Computed values

Within RPBE + Boltzmann transport, hcp Mg (space group P63/mmc) is found to have a phonon-limited electrical resistivity along a at 673 K of 10.2 μΩ-cm, a phonon-limited electrical resistivity along c at 673 K of 8.54 μΩ-cm and a direction-averaged phonon-limited resistivity at 673 K of 9.58 μΩ-cm.
Within r²SCAN+SOC + Boltzmann transport, CrB-type niobium monoboride (remark: the same calculation in r2SCAN missed its lab check) is found to have a phonon-limited electrical resistivity along a at 673 K of 35.0 μΩ-cm, a b-axis phonon-limited resistivity at 673 K of 24.6 μΩ-cm, a phonon-limited electrical resistivity along c at 673 K of 23.2 μΩ-cm and a direction-averaged phonon-limited resistivity at 673 K of 26.7 μΩ-cm.